When a Ga atom (neighbours O at 1.78, 1.82 and 1.83 Å; nearest metal Zn at 2.65 Å; 1.9 Å from the defect) at an O vacancy with one H 4.2 Å away (charge 0; as H on metal; the missing O was bonded to 2 In and 1 Ga; the metals nearest to the vacant site are Ga at 1.9 Å, Zn at 1.9 Å, Zn at 2.3 Å, In at 3.1 Å and Ga at 3.8 Å) in amorphous In-Ga-Zn-O (In:Ga:Zn = 1:3:2) is calculated with LAK on r2SCAN geometries (remark: not checked against measurements; a learned potential made the glass; the isotropic part lacks core polarization; this form is never the stable one in HSE06), the isotropic ⁶⁹Ga hyperfine coupling is 567 MHz, the principal ⁶⁹Ga hyperfine value (smallest in size) is 523 MHz, the principal ⁶⁹Ga hyperfine value (middle in size) is 526 MHz and the principal ⁶⁹Ga hyperfine value (largest in size) is 653 MHz. We ran HSE06 on r2SCAN geometries on a Ga atom (neighbours O at 1.81, 1.87, 1.88 and 1.93 Å; nearest metal Ga at 2.99 Å; 4.33 Å from the defect) at an O vacancy holding one H (charge 0; as H on metal; the missing O was bonded to 3 Ga; nearest metals Ga at 1.5 Å, Ga at 1.7 Å, Ga at 2.7 Å, Ga at 2.8 Å and Ga at 3.4 Å) in a-Ga2O3 (remark: not checked against measurements; a learned potential made the glass; this method's Ga and In couplings were 30 to 70% too small in two measured radicals; the isotropic part lacks core polarization; this form is never the stable one in HSE06) and found that its isotropic ⁶⁹Ga hyperfine coupling is 80.0 MHz, its principal ⁶⁹Ga hyperfine value (smallest in size) is 76.0 MHz, its principal ⁶⁹Ga hyperfine value (middle in size) is 77.0 MHz and its principal ⁶⁹Ga hyperfine value (largest in size) is 86.0 MHz. We ran HSE06 on r2SCAN geometries on a Ga atom (neighbours O at 1.83, 1.88 and 1.94 Å; nearest metal Zn at 2.96 Å; 1.9 Å from the defect) with the most spin in its sphere at an O vacancy (charge +1; the missing O was bonded to 3 Ga; nearest metals Ga at 1.8 Å, Ga at 1.9 Å, Ga at 2.2 Å, Zn at 2.8 Å and Ga at 3.5 Å) in amorphous In-Ga-Zn-O (In:Ga:Zn = 1:2:1) (remark: not checked against measurements; a learned potential made the glass; this method's Ga and In couplings were 30 to 70% too small in two measured radicals; the isotropic part lacks core polarization; this form is never the stable one in HSE06) and found that its isotropic ⁶⁹Ga hyperfine coupling is 2663 MHz, its principal ⁶⁹Ga hyperfine value (smallest in size) is 2580 MHz, its principal ⁶⁹Ga hyperfine value (middle in size) is 2583 MHz and its principal ⁶⁹Ga hyperfine value (largest in size) is 2825 MHz. When a Ga atom (neighbours O at 1.83, 1.84, 1.91, 1.92 and 2.32 Å; nearest metal Zn at 3.08 Å; 4.8 Å from the defect) at an O vacancy holding one H (charge 0; as H on metal; the missing O was bonded to 2 Ga and 2 Zn; nearest metals Zn at 1.9 Å, Ga at 2.0 Å, Zn at 2.4 Å, Ga at 2.4 Å and Zn at 3.4 Å) in a-Ga-Zn-O (cation ratio Ga:Zn = 2:1) is calculated with LAK on r2SCAN geometries (remark: not checked against measurements; a learned potential made the glass; it may ionize in a larger cell; the isotropic part lacks core polarization; this form is never the stable one in HSE06), the isotropic ⁶⁹Ga hyperfine coupling is 125 MHz, the principal ⁶⁹Ga hyperfine value (smallest in size) is 121 MHz, the principal ⁶⁹Ga hyperfine value (middle in size) is 121 MHz and the principal ⁶⁹Ga hyperfine value (largest in size) is 132 MHz. We ran r²SCAN on a Ga atom (neighbours O at 1.80, 1.89 and 1.89 Å; nearest metal In at 2.85 Å; 2.37 Å from the defect) with the most spin in its sphere at an O vacancy holding one H (charge 0; as H on metal; the missing O was bonded to 2 In, 1 Ga and 1 Zn; nearest metals In at 2.0 Å, Zn at 2.2 Å, Ga at 2.4 Å, In at 2.9 Å and Ga at 3.5 Å) in amorphous In-Ga-Zn oxide (In:Ga:Zn = 2:3:1) (remark: not checked against measurements; a learned potential made the glass; it may ionize in a larger cell; this method's Ga and In couplings were 30 to 70% too small in two measured radicals; the isotropic part lacks core polarization; this form is never the stable one in HSE06) and found that its isotropic ⁶⁹Ga hyperfine coupling is 1565 MHz, its principal ⁶⁹Ga hyperfine value (smallest in size) is 1494 MHz, its principal ⁶⁹Ga hyperfine value (middle in size) is 1498 MHz and its principal ⁶⁹Ga hyperfine value (largest in size) is 1703 MHz. We ran r²SCAN on a Ga atom (neighbours O at 1.80, 1.83, 1.85 and 1.86 Å; nearest metal Ga at 3.12 Å; 4.22 Å from the defect) at an O vacancy holding one H (charge 0; as H on metal; the missing O was bonded to 3 Ga and 1 Zn; nearest metals Ga at 1.6 Å, Ga at 1.9 Å, Ga at 2.0 Å, Zn at 2.6 Å and Ga at 3.5 Å) in amorphous Ga-Zn oxide (Ga:Zn = 5:1) (remark: not checked against measurements; a learned potential made the glass; this method's Ga and In couplings were 30 to 70% too small in two measured radicals; the isotropic part lacks core polarization; this form is never the stable one in HSE06) and found that its isotropic ⁶⁹Ga hyperfine coupling is 109 MHz, its principal ⁶⁹Ga hyperfine value (smallest in size) is 105 MHz, its principal ⁶⁹Ga hyperfine value (middle in size) is 106 MHz and its principal ⁶⁹Ga hyperfine value (largest in size) is 115 MHz. When a Ga atom (neighbours O at 1.83, 1.89 and 1.93 Å; nearest metal Zn at 2.74 Å; 2.14 Å from the defect) with the most spin in its sphere at an O vacancy holding one H (charge 0; as H on metal; the missing O was bonded to 2 Ga and 1 Zn; nearest metals Zn at 1.7 Å, Ga at 2.1 Å, Ga at 2.1 Å, Ga at 3.4 Å and Zn at 3.4 Å) in amorphous Ga-Zn oxide (Ga:Zn = 1:2) is calculated with r²SCAN (remark: not checked against measurements; a learned potential made the glass; it may ionize in a larger cell; this method's Ga and In couplings were 30 to 70% too small in two measured radicals; the isotropic part lacks core polarization; this form is never the stable one in HSE06), the isotropic ⁶⁹Ga hyperfine coupling is 3187 MHz, the principal ⁶⁹Ga hyperfine value (smallest in size) is 3116 MHz, the principal ⁶⁹Ga hyperfine value (middle in size) is 3118 MHz and the principal ⁶⁹Ga hyperfine value (largest in size) is 3327 MHz.